Computed values

When SiMe4 adsorbed on dried amorphous SiO2, with strained, exposed Si and 1.4 free OH per nm² (coverage 0.69 per nm², intact) is calculated with HSE06-D3//r2SCAN+rVV10 (remark: the same calculation in r2SCAN+rVV10 missed its lab check; one small patch, and a learned potential made the glass; the surface is metastable, as it has a lower form), the adsorption energy (negative if bound) is -0.59 eV.